First-principles data

| Formula | Symmetry | Theory | Result |
|---|---|---|---|
| La4 O4 S2 Se1 | Amm2 | r2SCAN | Se 4p orbital occupancy per atom 4.7; occupied Se 4p band center relative to the valence band maximum -0.99 eV; S 3p orbital occupancy per atom 4.3; occupied S 3p band center relative to the valence band maximum -2.41 eV |
| La1 Sc1 Te3 Y1 | P21/m | r²SCAN+rVV10 | Te 5s orbital occupancy per atom 1.7; occupied Te 5s band center relative to the Fermi level -12.05 eV; Te 5p orbital occupancy per atom 4.5; occupied Te 5p band center relative to the Fermi level -3.72 eV |
| Ga4 Sr1 | I4/mmm | r2SCAN | Ga 4s orbital occupancy per atom 1.1; occupied Ga 4s band center relative to the Fermi level -6.66 eV; Ga 4p orbital occupancy per atom 2.3; occupied Ga 4p band center relative to the Fermi level -3.47 eV |
| CsRbHfO3 | C2/c | r2SCAN | Cs 5p orbital occupancy per atom 5.9; occupied Cs 5p band center relative to the valence band maximum -7.59 eV; Rb 4p orbital occupancy per atom 6.0; occupied Rb 4p band center relative to the valence band maximum -9.39 eV; Hf 5d orbital occupancy per atom 1.9; occupied Hf 5d band center relative to the valence band maximum -2.12 eV |
| O21 S6 Sb2 | P-1 | r²SCAN+rVV10 | O 2p orbital occupancy per atom 4.8; occupied O 2p band center relative to the valence band maximum -3.25 eV |
| AgPb2IrO6 | R3 | r2SCAN | Ir 5d orbital occupancy per atom 6.3; occupied Ir 5d band center relative to the Fermi level -4.56 eV; O 2p orbital occupancy per atom 4.9; occupied O 2p band center relative to the Fermi level -3.87 eV |
| C6H10N20O6 | P-1 | r²SCAN+rVV10 | C 2p orbital occupancy per atom 2.0; occupied C 2p band center relative to the valence band maximum -6.46 eV; H 1s orbital occupancy per atom 0.5; occupied H 1s band center relative to the valence band maximum -8.05 eV; O 2p orbital occupancy per atom 4.4; occupied O 2p band center relative to the valence band maximum -3.93 eV |
| Bi3O3S | R-3 | r2SCAN | Bi 6s orbital occupancy per atom 1.8; occupied Bi 6s band center relative to the Fermi level -10.94 eV; Bi 6p orbital occupancy per atom 1.7; occupied Bi 6p band center relative to the Fermi level -5.06 eV; O 2p orbital occupancy per atom 4.8; occupied O 2p band center relative to the Fermi level -4.96 eV |
| In2 La1 Y3 | Pmc21 | r2SCAN | In 5s orbital occupancy per atom 1.2; occupied In 5s band center relative to the Fermi level -5.55 eV; In 5p orbital occupancy per atom 2.5; occupied In 5p band center relative to the Fermi level -1.50 eV |
| Ru2 Si2 Zr1 | I4/mmm | r2SCAN | Zr 4d orbital occupancy per atom 2.8; occupied Zr 4d band center relative to the Fermi level -2.55 eV; Ru 4d orbital occupancy per atom 7.5; occupied Ru 4d band center relative to the Fermi level -2.78 eV; Si 3p orbital occupancy per atom 2.8; occupied Si 3p band center relative to the Fermi level -3.98 eV |
| PbHgMnCl6 | P-31c | r²SCAN+U+rVV10 | Pb 6s orbital occupancy per atom 2.0; occupied Pb 6s band center relative to the valence band maximum -6.26 eV; Pb 6p orbital occupancy per atom 1.2; Hg 5d orbital occupancy per atom 10; occupied Hg 5d band center relative to the valence band maximum -5.63 eV; Mn 3d orbital occupancy per atom 5.2 |
| Al2 Br8 Cs1 In1 | R-3 | r²SCAN+rVV10 | Br 4p orbital occupancy per atom 5.4; occupied Br 4p band center relative to the valence band maximum -2.09 eV |
| Ag1 Ca1 Ge2 Mg1 | I-4m2 | r2SCAN | Ag 4d orbital occupancy per atom 9.8; occupied Ag 4d band center relative to the Fermi level -5.40 eV; Ge 4s orbital occupancy per atom 1.6; occupied Ge 4s band center relative to the Fermi level -8.89 eV; Ge 4p orbital occupancy per atom 3.8; occupied Ge 4p band center relative to the Fermi level -2.80 eV |
| C16H10O5 | Pc | r²SCAN+rVV10 | C 2p orbital occupancy per atom 2.7; occupied C 2p band center relative to the valence band maximum -4.56 eV; H 1s orbital occupancy per atom 0.7; occupied H 1s band center relative to the valence band maximum -5.21 eV; O 2p orbital occupancy per atom 4.5; occupied O 2p band center relative to the valence band maximum -3.59 eV |
| Pu5Ga3 | I4/mcm | r2SCAN | Ga 4p orbital occupancy per atom 1.8; occupied Ga 4p band center relative to the Fermi level -1.58 eV |
| H3 Li4 Mg1 N3 | Imm2 | r2SCAN | N 2p orbital occupancy per atom 4.8; occupied N 2p band center relative to the valence band maximum -2.12 eV; H 1s orbital occupancy per atom 0.3; occupied H 1s band center relative to the valence band maximum -4.83 eV |
| Cs3 F6 W1 | P4/mnc | r²SCAN+U | Cs 5p orbital occupancy per atom 6.0; occupied Cs 5p band center relative to the valence band maximum -8.51 eV; W 5d orbital occupancy per atom 3.8; occupied W 5d band center relative to the valence band maximum -2.41 eV; F 2p orbital occupancy per atom 5.7; occupied F 2p band center relative to the valence band maximum -4.80 eV |
| C14H20MnN2O10 | P-1 | r²SCAN+rVV10 | N 2p orbital occupancy per atom 2.6; occupied N 2p band center relative to the valence band maximum -7.05 eV; H 1s orbital occupancy per atom 0.5; occupied H 1s band center relative to the valence band maximum -7.61 eV; Mn 3d orbital occupancy per atom 5.2; occupied Mn 3d band center relative to the valence band maximum -1.51 eV |
| Au1 Y6 Zn2 | Immm | r2SCAN | Y 4d orbital occupancy per atom 2.2; occupied Y 4d band center relative to the Fermi level -1.26 eV; Au 5d orbital occupancy per atom 9.5; occupied Au 5d band center relative to the Fermi level -4.83 eV; Zn 3d orbital occupancy per atom 9.9; occupied Zn 3d band center relative to the Fermi level -7.18 eV |
| Li2AgGe | R-3m | r2SCAN | Ag 4d orbital occupancy per atom 9.8; occupied Ag 4d band center relative to the Fermi level -5.22 eV; Ge 4s orbital occupancy per atom 1.5; occupied Ge 4s band center relative to the Fermi level -8.57 eV; Ge 4p orbital occupancy per atom 3.7; occupied Ge 4p band center relative to the Fermi level -2.58 eV |
| Ga2 La6 Mg1 | Immm | r2SCAN | La 5d orbital occupancy per atom 2.2; occupied La 5d band center relative to the Fermi level -0.99 eV; La 4f orbital occupancy per atom 0.1; occupied La 4f band center relative to the Fermi level -0.64 eV; Ga 4s orbital occupancy per atom 1.2; occupied Ga 4s band center relative to the Fermi level -5.76 eV |
| C15H8Cl2Fe2O7 | P-1 | r²SCAN+rVV10 | Fe 3d orbital occupancy per atom 6.8; occupied Fe 3d band center relative to the valence band maximum -1.69 eV; H 1s orbital occupancy per atom 0.7; occupied H 1s band center relative to the valence band maximum -5.78 eV; C 2p orbital occupancy per atom 2.5; occupied C 2p band center relative to the valence band maximum -5.16 eV |
| At1 Se1 Ta1 | F-43m | r²SCAN+rVV10 | Ta 5d orbital occupancy per atom 4.0; occupied Ta 5d band center relative to the Fermi level -3.01 eV; Se 4p orbital occupancy per atom 4.3; occupied Se 4p band center relative to the Fermi level -4.08 eV; At 6p orbital occupancy per atom 5.1; occupied At 6p band center relative to the Fermi level -3.72 eV |
| Ga5 Ir6 Mn1 | Immm | r2SCAN | Mn 3d orbital occupancy per atom 5.5; occupied Mn 3d band center relative to the Fermi level -3.19 eV; Ir 5d orbital occupancy per atom 8.1; occupied Ir 5d band center relative to the Fermi level -3.60 eV; Ga 4s orbital occupancy per atom 1.0; occupied Ga 4s band center relative to the Fermi level -8.72 eV |
| Ru2 Sm5 | C2/c | r2SCAN | Sm 5d orbital occupancy per atom 2.1; occupied Sm 5d band center relative to the Fermi level -1.72 eV; Ru 4d orbital occupancy per atom 7.5; occupied Ru 4d band center relative to the Fermi level -1.98 eV |
| Bi2 Pd4 Pt1 | C2/m | r2SCAN | Bi 6p orbital occupancy per atom 3.0; occupied Bi 6p band center relative to the Fermi level -4.14 eV |
| Br9 La2 Na4 | P-3c1 | r²SCAN+rVV10 | La 5d orbital occupancy per atom 1.7; La 4f orbital occupancy per atom 0.2; occupied La 4f band center relative to the valence band maximum -2.71 eV; Br 4p orbital occupancy per atom 5.5; occupied Br 4p band center relative to the valence band maximum -4.48 eV |
| Nb3 Ta2 Ti2 | C2/m | r2SCAN | Ti 3d orbital occupancy per atom 2.8; occupied Ti 3d band center relative to the Fermi level -1.21 eV; Ta 5d orbital occupancy per atom 4.0; occupied Ta 5d band center relative to the Fermi level -1.67 eV; Nb 4d orbital occupancy per atom 4.4; occupied Nb 4d band center relative to the Fermi level -1.61 eV |
| B3 F12 La1 | P63/m | r2SCAN | La 5d orbital occupancy per atom 0.8; occupied La 5d band center relative to the valence band maximum -3.58 eV; La 4f orbital occupancy per atom 0.2; occupied La 4f band center relative to the valence band maximum -2.57 eV; B 2p orbital occupancy per atom 0.8; occupied B 2p band center relative to the valence band maximum -4.40 eV |
| Al3 La2 Pt4 Zn1 | P-4m2 | r2SCAN | Zn 3d orbital occupancy per atom 9.9; occupied Zn 3d band center relative to the Fermi level -7.38 eV; Al 3p orbital occupancy per atom 2.1; occupied Al 3p band center relative to the Fermi level -3.25 eV |
| F4 O2 Zn2 | C2/m | r²SCAN+rVV10 | Zn 3d orbital occupancy per atom 10; occupied Zn 3d band center relative to the valence band maximum -4.54 eV; O 2p orbital occupancy per atom 3.7; occupied O 2p band center relative to the valence band maximum -4.65 eV; F 2p orbital occupancy per atom 5.8; occupied F 2p band center relative to the valence band maximum -4.27 eV |
| Ag1 In1 Pd1 Sr1 | R3m | r2SCAN | Pd 4d orbital occupancy per atom 9.5; occupied Pd 4d band center relative to the Fermi level -2.83 eV; Ag 4d orbital occupancy per atom 9.8; occupied Ag 4d band center relative to the Fermi level -5.18 eV; In 5s orbital occupancy per atom 1.4; occupied In 5s band center relative to the Fermi level -5.85 eV |